Relaxed structures from a DFT study of interstitial H near the interface of amorphous HfO2 on monolayer MoS2

They can include metastable forms and reference structures, such as a clean host or a free molecule. Learned potentials proposed many of the starting structures, and made any amorphous part.

A periodic cell (H9Hf46Mo16O96S32, charge +1), relaxed in r2SCAN+rVV10:
199
Lattice="12.6898 0 0 0 10.9897 0 0 0 19.6023" pbc="T T T"
S 7.612 1.432 1.536
S 6.029 4.165 1.549
S 1.292 6.92 1.542
S 7.621 6.926 1.525
S 10.809 6.905 1.517
S 2.875 9.691 1.546
S 9.211 9.701 1.534
S 12.403 9.682 1.514
S 1.278 1.441 1.577
S 4.441 1.436 1.567
S 10.806 1.445 1.57
S 2.862 4.169 1.583
S 9.227 4.157 1.562
S 12.398 4.168 1.562
S 4.43 6.938 1.563
S 6.025 9.69 1.56
Mo 2.863 0.517 3.128
Mo 6.033 0.521 3.115
Mo 9.201 0.525 3.098
Mo 12.382 0.5 3.109
Mo 1.28 3.263 3.145
Mo 4.457 3.26 3.128
Mo 7.622 3.262 3.099
Mo 10.81 3.27 3.132
Mo 2.87 6.01 3.12
Mo 6.04 6.012 3.091
Mo 9.209 6.011 3.081
Mo 12.393 6.01 3.098
Mo 10.814 8.749 3.055
Mo 1.289 8.755 3.088
Mo 4.451 8.765 3.113
Mo 7.618 8.755 3.08
S 7.628 6.933 4.639
S 10.786 6.931 4.623
S 9.22 9.644 4.597
S 12.389 9.64 4.626
S 1.256 1.409 4.673
S 4.453 1.428 4.688
S 7.617 1.437 4.667
S 10.778 1.417 4.673
S 2.885 4.184 4.696
S 6.052 4.192 4.659
S 9.203 4.195 4.663
S 12.386 4.205 4.685
S 1.286 6.931 4.664
S 4.47 6.93 4.661
S 2.861 9.664 4.672
S 6.048 9.669 4.669
H 9 10.136 6.715
H 11.277 7.426 7.003
H 9.009 3.39 7.137
O 2.456 1.98 7.191
O 12.068 2.586 7.341
O 11.906 10.681 7.312
H 6.308 5.413 7.438
O 12.16 7.513 7.388
O 9.146 10.815 7.383
Hf 10.725 1.21 7.576
O 1.585 4.755 7.596
O 6.677 6.306 7.563
O 3.623 6.647 7.551
O 5.333 3.871 7.762
O 4.301 9.759 7.841
O 8.965 2.827 7.93
O 1.905 9.735 7.979
Hf 3.606 4.758 8.201
Hf 3.075 0.47 8.304
O 5.139 1.079 8.263
Hf 1.062 2.84 8.315
O 11.057 5 8.35
Hf 12.657 9.289 8.434
O 7.544 9.002 8.484
Hf 0.132 5.837 8.558
Hf 6.559 2.578 8.683
Hf 3.278 8.169 8.682
Hf 5.958 10.223 8.863
O 1.321 7.487 9.107
O 7.47 0.689 9.277
O 1.039 1.11 9.298
Hf 7.181 7.079 9.255
O 9.101 6.454 9.389
O 10.684 8.877 9.411
Hf 9.074 10.093 9.435
O 10.439 0.742 9.477
O 3.007 3.212 9.507
O 7.46 4.386 9.554
Hf 9.591 4.432 9.562
O 5.269 8.05 9.611
O 0.701 4.263 9.976
O 3.619 5.635 10.058
O 3.139 0.119 10.308
O 12.162 6.558 10.423
O 0.465 9.679 10.376
O 5.904 2.554 10.547
O 11.103 3.219 10.53
O 5.758 10.584 10.797
Hf 10.193 7.38 10.92
O 3.063 8.244 10.874
O 8.425 8.568 10.86
O 8.504 2.659 11.057
O 6.551 6.233 11.091
Hf 1.143 0.504 11.186
Hf 0.89 7.893 11.215
Hf 10.255 1.628 11.324
Hf 2.783 4.059 11.32
O 10.219 5.35 11.348
Hf 4.631 6.83 11.378
O 8.837 10.966 11.361
Hf 7.037 1.068 11.498
Hf 6.831 4.175 11.539
Hf 12.157 4.715 11.588
Hf 4.009 10.083 11.805
O 1.766 2.316 12.042
O 1.478 5.603 11.955
O 4.802 4.491 12.143
O 11.645 8.309 12.088
O 12.004 0.777 12.18
O 5.326 8.56 12.438
O 2.063 10.266 12.518
Hf 8.223 9.334 12.78
O 8.225 4.629 13.041
O 9.328 7.392 12.962
O 4.462 0.512 13.069
O 6.755 2.473 13.066
O 1.444 7.942 13.131
O 9.783 1.755 13.343
O 12.258 3.551 13.276
O 3.764 6.609 13.27
O 7.077 10.902 13.255
O 2.717 4.094 13.583
O 12.135 6.139 13.566
O 9.927 9.84 13.57
Hf 1.768 6.146 14.007
Hf 11.08 8.019 14.008
Hf 11.186 0.395 14.094
Hf 1.308 2.634 14.082
O 6.075 5.999 14.151
Hf 8.382 2.928 14.301
Hf 5.176 7.861 14.328
Hf 4.578 4.597 14.379
Hf 8.133 6.236 14.364
O 7.364 8.228 14.407
Hf 1.607 9.556 14.406
O 12.275 9.687 14.496
Hf 5.624 0.816 14.584
O 1.647 0.623 14.655
O 3.49 8.909 14.84
O 4.78 2.694 15.018
Hf 11.507 4.727 14.962
O 10.142 6.25 15.144
O 0.84 4.567 15.224
O 12.354 1.796 15.313
O 5.806 9.847 15.405
O 7.852 4.502 15.496
O 3.28 5.755 15.547
O 0.993 7.53 15.491
O 7.386 1.691 15.596
O 10.156 3.292 15.574
O 10.162 0.476 15.81
O 10.18 8.614 15.946
O 2.171 2.675 16.067
O 4.149 0.545 16.188
O 5.281 7.63 16.394
O 7.962 6.84 16.489
O 5.312 4.567 16.599
Hf 7.164 8.748 16.573
O 1.817 9.874 16.648
Hf 1.185 0.879 16.704
Hf 4.074 9.552 16.713
O 11.786 5.327 16.928
Hf 10.994 2.027 16.979
Hf 4.198 2.492 17.036
O 8.112 10.407 17.135
Hf 1.228 4.236 17.2
Hf 10.354 6.879 17.171
Hf 7.241 5.016 17.327
Hf 10.252 10.112 17.337
O 12.08 0.152 17.444
Hf 3.911 6.056 17.448
Hf 1.117 7.944 17.373
Hf 7.641 1.461 17.563
O 0.074 2.705 17.781
O 3.192 8.036 17.836
O 1.704 6.088 17.871
O 11.866 8.1 17.885
O 5.743 1.692 18.04
O 7.986 3.346 18.01
O 3.176 4.093 17.965
O 5.747 9.413 18.065
O 9.681 1.133 18.213
O 2.674 1.235 18.176
O 9.147 5.647 18.345
O 9.204 8.401 18.273
O 5.764 6.018 18.572
H 5.954 10.187 18.604
H 9.483 4.874 18.816
H 2.383 1.532 19.049
H 5.964 6.719 19.203
H 9.028 8.25 19.207

A periodic cell (H9Hf46Mo16O96S32, charge +1), relaxed in r2SCAN+rVV10:
199
Lattice="12.6898 0 0 0 10.9897 0 0 0 19.6023" pbc="T T T"
S 7.617 6.787 1.54
S 10.812 6.777 1.533
S 1.273 1.268 1.642
S 4.43 1.28 1.59
S 7.609 1.281 1.553
S 10.81 1.287 1.598
S 2.851 4.016 1.6
S 6.019 4.024 1.552
S 9.226 4.02 1.555
S 12.406 4.017 1.576
S 1.291 6.782 1.563
S 4.426 6.79 1.582
S 2.874 9.541 1.583
S 6.024 9.535 1.59
S 12.402 9.541 1.56
S 9.213 9.553 1.588
Mo 6.03 0.373 3.138
Mo 9.195 0.384 3.129
Mo 4.451 3.113 3.142
Mo 7.62 3.12 3.099
Mo 10.805 3.131 3.137
Mo 2.865 5.86 3.137
Mo 6.038 5.864 3.103
Mo 9.208 5.868 3.087
Mo 12.391 5.865 3.111
Mo 1.288 8.607 3.124
Mo 4.45 8.612 3.144
Mo 7.614 8.606 3.114
Mo 10.816 8.603 3.097
Mo 2.865 0.362 3.17
Mo 12.377 0.351 3.163
Mo 1.278 3.112 3.175
S 10.784 6.772 4.644
S 9.215 9.501 4.636
S 1.259 1.265 4.723
S 4.457 1.287 4.713
S 7.61 1.306 4.683
S 10.768 1.295 4.693
S 2.884 4.04 4.715
S 6.053 4.043 4.667
S 9.198 4.054 4.663
S 12.378 4.063 4.696
S 1.281 6.776 4.686
S 4.468 6.77 4.682
S 7.629 6.776 4.654
S 2.864 9.505 4.709
S 6.046 9.523 4.7
S 12.389 9.49 4.672
H 9.001 10.143 6.697
H 11.232 7.479 7.018
O 2.485 2.094 7.224
H 9.015 3.438 7.152
O 12.054 2.615 7.337
O 11.901 10.711 7.274
H 6.276 5.467 7.426
O 12.122 7.56 7.384
O 9.146 10.824 7.364
Hf 10.716 1.234 7.548
O 6.687 6.342 7.546
O 1.583 4.809 7.612
O 3.628 6.668 7.63
O 5.319 3.925 7.788
O 4.302 9.849 7.809
O 8.944 2.853 7.927
O 1.9 9.833 7.966
Hf 3.097 0.572 8.315
O 5.166 1.139 8.257
Hf 1.029 2.9 8.338
Hf 3.586 4.774 8.271
O 11.022 5.031 8.344
Hf 12.656 9.338 8.413
O 7.563 9.018 8.473
Hf 6.586 2.637 8.646
Hf 0.103 5.871 8.568
Hf 3.248 8.276 8.626
Hf 5.975 10.254 8.837
O 1.294 7.563 9.064
Hf 7.201 7.085 9.245
O 7.493 0.718 9.251
O 1.037 1.157 9.292
O 10.461 0.754 9.449
O 9.115 6.477 9.415
O 10.704 8.89 9.418
Hf 9.094 10.102 9.408
O 7.475 4.45 9.549
O 2.977 3.242 9.585
Hf 9.608 4.447 9.6
O 5.295 8.137 9.561
O 0.594 4.301 9.911
O 3.69 5.603 10.158
O 3.164 0.23 10.322
O 0.444 9.751 10.367
O 5.947 2.588 10.514
O 12.201 6.584 10.453
O 11.122 3.234 10.577
O 3.059 8.35 10.761
O 5.783 10.61 10.776
Hf 10.216 7.397 10.929
O 8.439 8.58 10.852
O 8.548 2.701 11.02
O 6.497 6.27 11.078
Hf 1.173 0.573 11.182
Hf 0.889 7.981 11.179
Hf 10.291 1.619 11.309
Hf 4.623 7.025 11.279
O 8.862 10.979 11.318
Hf 7.087 1.107 11.416
Hf 2.936 4.049 11.44
O 10.263 5.384 11.378
Hf 6.843 4.216 11.54
Hf 12.201 4.709 11.628
Hf 4.032 10.228 11.852
O 1.499 5.486 11.982
O 1.786 2.356 12.1
O 11.655 8.302 12.123
O 12.043 0.817 12.181
O 4.883 4.282 12.273
O 5.234 8.643 12.5
O 2.07 10.292 12.492
Hf 8.252 9.347 12.756
O 6.854 2.487 13.047
O 8.21 4.735 13.018
O 9.29 7.443 12.991
O 1.53 7.936 13.047
O 4.535 0.668 13.052
O 3.768 6.578 13.106
O 7.133 10.932 13.182
O 9.827 1.77 13.31
O 12.341 3.659 13.404
O 9.96 9.888 13.498
O 2.788 4.086 13.699
O 12.214 6.22 13.729
Hf 1.806 6.13 13.991
Hf 11.054 8.026 14.039
Hf 11.216 0.406 14.086
Hf 1.336 2.654 14.145
Hf 8.52 3.074 14.245
O 6.068 6.001 14.154
Hf 5.019 7.76 14.33
Hf 5.896 0.938 14.443
Hf 4.666 4.53 14.425
Hf 8.097 6.341 14.396
O 7.206 8.362 14.405
Hf 1.611 9.514 14.383
O 12.268 9.669 14.53
O 1.736 0.602 14.658
O 3.546 9.103 14.851
O 4.799 2.565 15.139
Hf 11.637 4.871 15.226
O 10.078 6.274 15.166
O 12.446 1.779 15.355
O 10.212 3.39 15.443
O 0.989 4.657 15.38
O 3.495 5.961 15.438
O 1.249 7.58 15.398
O 7.536 1.84 15.545
O 7.892 4.594 15.499
O 5.717 10.338 15.656
O 10.19 0.529 15.772
O 10.004 8.758 15.875
O 2.247 2.653 16.118
O 5.264 7.814 16.371
O 5.373 4.617 16.532
O 7.908 6.986 16.494
Hf 7.093 8.923 16.561
O 1.625 9.754 16.635
Hf 1.292 0.768 16.7
O 12.019 6.361 16.734
Hf 3.933 9.586 16.831
Hf 11.003 2.13 16.905
Hf 4.232 2.499 17.09
Hf 10.217 7.166 17.139
O 8.111 10.53 17.129
O 3.392 0.564 17.203
O 12.025 3.813 17.302
Hf 1.342 4.098 17.342
Hf 7.261 5.101 17.322
Hf 0.885 7.779 17.282
Hf 3.923 6.11 17.417
Hf 10.3 10.233 17.355
O 12.095 0.422 17.544
Hf 7.684 1.545 17.514
O 3.078 8.014 17.793
O 11.701 8.61 17.844
O 1.766 5.99 17.86
O 5.766 1.616 17.967
O 3.383 4.115 17.996
O 7.889 3.435 18.08
O 5.678 9.464 18.131
O 9.683 1.265 18.176
O 9.224 5.683 18.226
O 1.316 2.202 18.338
O 9.081 8.577 18.294
O 5.763 6.132 18.525
H 5.866 10.303 18.576
H 9.6 4.93 18.698
H 0.821 1.962 19.13
H 5.956 6.89 19.09
H 8.98 8.493 19.249

A periodic cell (H9Hf46Mo16O96S32, charge -1), relaxed in r2SCAN+rVV10:
199
Lattice="12.6898 0 0 0 10.9897 0 0 0 19.6023" pbc="T T T"
H 2.184 3.961 0.881
S 3.305 4.658 1.129
S 4.466 1.633 1.51
S 7.671 1.644 1.509
S 6.158 4.375 1.508
S 1.324 7.113 1.488
S 7.685 7.124 1.487
S 10.863 7.08 1.489
S 4.527 7.209 1.521
S 2.93 9.899 1.514
S 6.084 9.919 1.529
S 9.272 9.906 1.48
S 12.464 9.887 1.474
S 1.334 1.677 1.588
S 10.866 1.652 1.574
S 12.492 4.323 1.598
S 9.306 4.351 1.552
Mo 4.495 3.503 3.005
Mo 2.946 6.212 3.02
Mo 1.349 8.941 3.04
Mo 10.867 8.941 3.006
Mo 7.675 8.963 3.034
Mo 2.891 0.711 3.107
Mo 6.081 0.747 3.073
Mo 9.248 0.719 3.07
Mo 12.434 0.68 3.102
Mo 7.693 3.468 3.085
Mo 6.101 6.226 3.051
Mo 9.258 6.208 3.061
Mo 12.438 6.189 3.08
Mo 4.515 8.987 3.086
Mo 10.852 3.467 3.153
Mo 1.28 3.405 3.285
S 9.278 9.833 4.544
S 7.66 1.636 4.641
S 4.492 1.673 4.618
S 2.947 4.395 4.615
S 6.069 4.394 4.602
S 1.357 7.114 4.603
S 4.511 7.126 4.615
S 7.672 7.146 4.606
S 10.836 7.136 4.586
S 12.444 9.799 4.583
S 2.909 9.855 4.641
S 6.11 9.895 4.631
S 1.295 1.537 4.708
S 10.815 1.584 4.671
S 9.241 4.402 4.668
S 12.399 4.418 4.73
H 8.982 10.082 6.672
H 11.332 7.376 6.868
H 8.992 3.345 7.153
O 2.503 1.977 7.253
O 11.882 10.607 7.296
O 12.056 2.522 7.38
H 6.29 5.367 7.386
O 12.155 7.442 7.372
O 9.132 10.729 7.371
Hf 10.709 1.146 7.537
O 6.702 6.233 7.546
O 1.578 4.687 7.621
O 3.64 6.542 7.626
O 5.319 3.793 7.778
O 4.294 9.705 7.829
O 8.931 2.754 7.924
O 1.891 9.691 7.973
Hf 3.583 4.649 8.244
Hf 3.085 0.429 8.315
O 5.154 1.006 8.26
Hf 1.043 2.778 8.362
O 10.999 4.915 8.361
Hf 12.644 9.216 8.406
O 7.549 8.9 8.48
Hf 6.574 2.513 8.649
Hf 0.086 5.744 8.561
Hf 3.244 8.13 8.644
Hf 5.964 10.132 8.848
O 1.291 7.42 9.078
O 7.481 0.6 9.253
O 1.032 1.024 9.3
Hf 7.183 6.965 9.259
O 10.44 0.659 9.44
O 9.093 6.353 9.428
O 10.691 8.775 9.415
Hf 9.089 9.99 9.401
O 2.975 3.126 9.584
O 7.451 4.329 9.56
Hf 9.586 4.323 9.614
O 5.28 7.997 9.586
O 0.587 4.183 9.92
O 3.678 5.486 10.139
O 3.155 0.092 10.32
O 12.169 6.47 10.441
O 0.427 9.617 10.363
O 5.93 2.461 10.518
O 11.107 3.119 10.584
O 3.046 8.205 10.783
O 8.425 8.464 10.848
O 5.775 10.494 10.783
Hf 10.196 7.278 10.938
O 8.543 2.579 11.012
O 6.491 6.15 11.101
Hf 1.15 0.432 11.193
Hf 0.865 7.847 11.181
Hf 10.297 1.494 11.321
Hf 4.602 6.868 11.314
O 8.863 10.855 11.315
Hf 7.09 0.988 11.422
Hf 2.907 3.931 11.429
O 10.236 5.265 11.387
Hf 6.823 4.086 11.552
Hf 12.179 4.604 11.637
Hf 4.019 10.094 11.852
O 1.493 5.379 11.966
O 1.774 2.221 12.082
O 11.625 8.183 12.131
O 12.032 0.68 12.202
O 4.856 4.212 12.264
O 5.236 8.519 12.48
O 2.056 10.155 12.491
Hf 8.243 9.22 12.759
O 6.835 2.359 13.035
O 8.177 4.604 13.032
O 9.265 7.316 12.988
O 1.491 7.804 13.045
O 4.514 0.523 13.063
O 3.745 6.482 13.171
O 7.124 10.807 13.18
O 9.79 1.615 13.303
O 12.29 3.501 13.358
O 9.938 9.752 13.522
O 2.766 3.947 13.671
O 12.179 6.076 13.654
Hf 1.776 5.995 14.001
Hf 11.165 0.278 14.144
Hf 1.306 2.512 14.127
Hf 11.044 7.866 14.061
O 6.011 5.887 14.202
Hf 8.518 2.942 14.282
Hf 5.034 7.694 14.337
Hf 5.886 0.806 14.448
Hf 8.048 6.213 14.394
O 7.187 8.246 14.395
Hf 1.59 9.367 14.389
Hf 4.62 4.406 14.452
O 12.241 9.509 14.552
O 1.685 0.45 14.657
O 3.546 9.019 14.841
O 4.781 2.433 15.118
O 9.991 6.101 15.135
Hf 11.549 4.702 15.171
O 12.426 1.68 15.335
O 0.918 4.478 15.308
O 1.348 7.449 15.392
O 7.515 1.713 15.538
O 10.17 3.194 15.456
O 7.801 4.457 15.508
O 3.404 5.72 15.506
O 5.703 10.22 15.665
O 10.166 0.456 15.814
O 9.923 8.638 15.883
O 2.245 2.499 16.077
O 11.984 6.456 16.43
O 5.243 7.731 16.356
O 7.85 6.859 16.474
O 5.279 4.428 16.606
Hf 7.077 8.816 16.603
Hf 1.267 0.632 16.704
O 1.634 9.588 16.652
Hf 3.889 9.417 16.854
Hf 11.212 2.006 17.034
Hf 4.221 2.355 17.077
O 11.818 4.001 17.15
Hf 10.17 7.042 17.115
O 8.069 10.452 17.165
O 3.334 0.441 17.278
Hf 1.207 3.894 17.267
Hf 7.196 4.999 17.331
Hf 0.821 7.639 17.266
O 12.064 0.04 17.393
Hf 10.25 10.11 17.372
Hf 7.74 1.478 17.51
Hf 3.791 5.877 17.483
O 3.055 7.814 17.794
O 5.794 1.49 17.903
O 1.615 5.819 17.864
O 11.61 8.392 17.93
O 0.533 2.127 17.992
O 3.218 3.867 18.017
O 7.83 3.363 18.131
O 5.645 9.336 18.148
O 9.742 1.19 18.194
O 9.158 5.593 18.22
O 8.958 8.441 18.265
O 5.676 6.033 18.492
H 5.839 10.172 18.597
H 9.527 4.835 18.69
H 5.81 6.768 19.104
H 8.816 8.237 19.197

A periodic cell (H9Hf46Mo16O96S32, charge -1), relaxed in r2SCAN+rVV10:
199
Lattice="12.6898 0 0 0 10.9897 0 0 0 19.6023" pbc="T T T"
H 9.822 2.175 0.466
S 10.752 1.586 1.332
S 7.688 1.477 1.511
S 6.122 4.208 1.545
S 9.314 4.213 1.536
S 12.523 4.184 1.542
S 1.402 6.944 1.539
S 10.921 6.935 1.502
S 7.72 6.959 1.512
S 9.348 9.716 1.512
S 12.527 9.744 1.531
S 1.355 1.429 1.592
S 4.53 1.47 1.564
S 2.966 4.19 1.59
S 4.54 6.974 1.574
S 2.989 9.719 1.562
S 6.133 9.727 1.557
Mo 9.318 0.588 3.03
Mo 10.956 8.769 3.05
Mo 2.974 0.546 3.142
Mo 6.134 0.556 3.111
Mo 1.39 3.264 3.141
Mo 4.563 3.292 3.131
Mo 7.722 3.302 3.08
Mo 10.895 3.28 3.076
Mo 2.979 6.032 3.123
Mo 6.15 6.047 3.094
Mo 9.312 6.049 3.071
Mo 12.497 6.024 3.081
Mo 1.404 8.769 3.096
Mo 4.57 8.796 3.121
Mo 7.733 8.795 3.062
Mo 12.515 0.495 3.214
S 10.867 1.447 4.643
S 7.746 1.469 4.637
S 9.318 4.215 4.638
S 10.896 6.947 4.606
S 7.746 6.979 4.629
S 9.35 9.689 4.56
S 1.386 1.435 4.702
S 4.569 1.461 4.693
S 2.985 4.207 4.697
S 6.166 4.224 4.658
S 12.485 4.21 4.658
S 1.387 6.938 4.66
S 4.579 6.957 4.667
S 12.516 9.627 4.658
S 2.978 9.685 4.676
S 6.177 9.706 4.665
H 8.995 10.11 6.654
H 11.318 7.434 6.874
H 8.971 3.391 7.133
O 2.502 2.061 7.265
O 11.873 10.668 7.286
O 12.042 2.569 7.365
H 6.268 5.415 7.399
O 12.141 7.507 7.375
O 9.121 10.765 7.354
Hf 10.687 1.198 7.505
O 6.677 6.285 7.545
O 1.562 4.749 7.62
O 3.621 6.597 7.628
O 5.305 3.853 7.781
O 4.285 9.773 7.822
O 8.91 2.813 7.915
O 1.884 9.761 7.967
Hf 3.08 0.501 8.315
O 5.148 1.069 8.258
Hf 3.567 4.7 8.251
O 10.996 4.973 8.347
Hf 1.018 2.842 8.358
Hf 12.637 9.284 8.401
O 7.54 8.951 8.476
Hf 6.57 2.573 8.643
Hf 0.078 5.811 8.559
Hf 3.234 8.196 8.634
Hf 5.958 10.19 8.838
O 1.282 7.489 9.072
O 7.473 0.656 9.241
O 1.025 1.087 9.294
Hf 7.176 7.017 9.252
O 10.422 0.719 9.418
O 9.09 6.416 9.415
O 10.686 8.837 9.413
Hf 9.079 10.046 9.388
O 2.962 3.187 9.594
O 7.444 4.398 9.553
Hf 9.581 4.385 9.6
O 5.272 8.06 9.574
O 0.574 4.245 9.915
O 3.675 5.544 10.143
O 3.15 0.161 10.317
O 12.164 6.531 10.439
O 0.423 9.685 10.36
O 5.926 2.521 10.51
O 11.099 3.181 10.574
O 3.04 8.277 10.77
O 8.417 8.521 10.845
O 5.769 10.551 10.775
Hf 10.188 7.34 10.932
O 8.534 2.639 10.996
O 6.481 6.21 11.097
Hf 1.148 0.502 11.187
Hf 0.856 7.914 11.175
Hf 10.286 1.552 11.297
Hf 4.597 6.944 11.299
O 8.852 10.914 11.305
Hf 7.082 1.046 11.415
Hf 2.907 3.996 11.434
O 10.229 5.326 11.377
Hf 6.819 4.145 11.545
Hf 12.173 4.665 11.63
Hf 4.014 10.16 11.848
O 1.484 5.44 11.963
O 1.77 2.287 12.088
O 11.62 8.245 12.124
O 12.024 0.745 12.179
O 4.856 4.251 12.266
O 5.225 8.583 12.484
O 2.053 10.228 12.489
Hf 8.235 9.28 12.754
O 4.514 0.596 13.049
O 6.834 2.42 13.027
O 8.177 4.664 13.023
O 9.259 7.377 12.985
O 1.492 7.875 13.037
O 3.738 6.541 13.143
O 7.116 10.867 13.177
O 9.788 1.68 13.282
O 12.296 3.572 13.36
O 9.935 9.815 13.505
O 2.763 4.019 13.675
O 12.179 6.144 13.651
Hf 1.771 6.064 13.992
Hf 11.164 0.34 14.116
Hf 1.31 2.584 14.132
Hf 11.039 7.929 14.055
O 6.009 5.943 14.186
Hf 8.519 3.002 14.266
Hf 5.016 7.74 14.334
Hf 5.877 0.868 14.445
Hf 4.624 4.46 14.438
Hf 8.044 6.272 14.388
O 7.176 8.303 14.395
Hf 1.589 9.44 14.384
O 12.239 9.576 14.539
O 1.7 0.526 14.662
O 3.541 9.08 14.838
O 4.769 2.491 15.117
O 9.986 6.156 15.129
Hf 11.554 4.77 15.167
O 12.43 1.744 15.321
O 0.924 4.553 15.321
O 10.175 3.257 15.44
O 1.342 7.522 15.382
O 7.507 1.776 15.523
O 7.8 4.513 15.499
O 3.423 5.817 15.474
O 5.69 10.281 15.662
O 10.166 0.516 15.782
O 9.915 8.691 15.861
O 2.247 2.583 16.099
O 11.976 6.529 16.42
O 5.233 7.781 16.362
O 7.842 6.91 16.468
O 5.278 4.49 16.582
Hf 7.069 8.869 16.598
O 1.629 9.662 16.642
Hf 1.269 0.705 16.708
Hf 3.886 9.501 16.848
Hf 11.212 2.071 17.001
Hf 4.215 2.453 17.084
O 11.814 4.068 17.146
Hf 10.159 7.1 17.107
O 8.062 10.512 17.133
O 3.33 0.518 17.283
Hf 1.209 3.973 17.291
Hf 7.197 5.048 17.324
Hf 0.81 7.719 17.253
Hf 10.247 10.17 17.337
O 12.06 0.106 17.373
Hf 3.794 5.979 17.447
Hf 7.721 1.53 17.489
O 1.614 5.912 17.842
O 3.051 7.902 17.794
O 5.781 1.563 17.897
O 11.588 8.461 17.916
O 0.521 2.196 17.99
O 3.234 3.988 18.036
O 9.732 1.24 18.147
O 7.839 3.411 18.117
O 5.639 9.408 18.14
O 9.156 5.646 18.216
O 8.931 8.501 18.235
O 5.663 6.052 18.503
H 5.833 10.244 18.589
H 9.529 4.888 18.683
H 5.816 6.766 19.134
H 8.82 8.373 19.184
